First-principles data

Task: estimate the DFT-HSE06 result for Sᵢ× in Cd₈S₄SeTe₃ in P1 (simulation box of 32 atoms).
Answer: computed largest energy gap near the Fermi level 1.255 eV and computed gap between the highest occupied and lowest unoccupied levels 1.255 eV

Task: estimate the r2SCAN+rVV10 result for Ta_{Mo} in MoWV₂Te₈ in P3m1 (substituted fraction x = 1/4).
Answer: a-axis lattice constant 3.585 angstrom, c 27.99 angstrom, mean distance between the dopant and its 6 nearest neighbours 2.761 angstrom and relative variation of the volume per atom 0.188 %

Q: What does DFT-PBEsol give for the (100) facet of GaMgAs in C2 (14.8 Å thin film)?
A: The VBM depth below vacuum is 4.52 eV.

Q: What does DFT-r2SCAN give for the (0001) facet of Ir₃Ta in R3̄m (11.1 Å thin film)?
A: The ⟨dNN⟩ is 2.668 angstrom, the slab thickness between the outermost nuclei is 8.849 angstrom and the shortest interatomic distance is 2.626 angstrom.